Formula & Symmetry & Case & Theory & Result \\
\hline
Cs₂Ag₂SnS₄ & Pccm, #49 & element: Ag, temperature: 600, vacancies: 0 & PET-MAD corrected by r²SCAN, by classical dynamics & logarithm of the silver tracer diffusion coefficient D* (or its upper limit) in the pristine crystal at 600 K -5.51 log₁₀ of cm²/s; log₁₀ Ag-ion conductivity (or upper bound) of the defect-free crystal at 600 K from MD with a DFT-corrected potential -0.82 S/cm \\
Cs₂Ag₃TeBr₃ & Pmm2, #25 & element: Ag, temperature: 600, vacancies: 0 & PET-MAD corrected by r²SCAN+rVV10, by classical dynamics & logarithm of the silver tracer diffusion coefficient D* (or its upper limit) in the pristine crystal at 600 K -4.97 log₁₀ of cm²/s; log₁₀ Ag-ion conductivity (or upper bound) of the defect-free crystal at 600 K from MD with a DFT-corrected potential -0.27 S/cm; activation energy for Ag diffusion in the perfect crystal from MD with a DFT-corrected potential 0.14 eV \\
Cs₂Ag₂GeS₄ & Pccm, #49 & element: Ag, temperature: 600, vacancies: 0 & PET-MAD corrected by r²SCAN, by classical dynamics & logarithm of the silver tracer diffusion coefficient D* (or its upper limit) in the pristine crystal at 600 K -5.59 log₁₀ of cm²/s; log₁₀ Ag-ion conductivity (or upper bound) of the defect-free crystal at 600 K from MD with a DFT-corrected potential -0.90 S/cm; activation energy for Ag diffusion in the perfect crystal from MD with a DFT-corrected potential -0.03 eV \\